Computed values

When a Co-on-Ge substitution (CoGe) in D03 Fe3Ge (substituted fraction x = 1/8) is calculated with r²SCAN, the substitution energy is -0.52 eV. When a Se-on-I substitution (SeI) in SbSI (C2/m, #12) (substituted fraction x = 1/12) is calculated with HSE06+D3(BJ) (remark: doubtful: it includes the strain energy of another functional's geometry), the substitution energy is 1.90 eV. When a K-on-Sr substitution (KSr) in SrRu2BGe2 (P4/mmm, #123) (substituted fraction x = 1/4) is calculated with HSE, the substitution energy is 1.50 eV. When a Be-on-Sn substitution (BeSn) in Cu3Sn intermetallic (P63/mmc, #194) (substituted fraction x = 1/6) is calculated with PET-OMat-S (machine-learned potential), the substitution energy is 0.40 eV. We ran LDA on a Se-on-P substitution (SeP) (site 3 of 5) in In5GaP5Sb (Pmm2, #25) (substituted fraction x = 1/20) (remark: doubtful: it includes the strain energy of another functional's geometry) and found that its substitution energy is 0.04 eV. We ran r²SCAN on a Cu-on-Ag substitution (CuAg) in Au3Ag intermetallic (Cmmm, #65) (substituted fraction x = 1/8) and found that its substitution energy is 0.28 eV. We ran MACE-MPA-0 (machine-learned potential) on a Si-on-Al substitution (SiAl) in strontium aluminum phosphide SrAl2P2 (P63/mmc, #194) (substituted fraction x = 1/12) and found that its substitution energy is 0.60 eV. We ran r2SCAN-L on Hf substituting for Ti in ZrTiGe (I4/mmm) (1 in 10) (remark: doubtful: it includes the strain energy of another functional's geometry) and found that its substitution energy is 0.34 eV.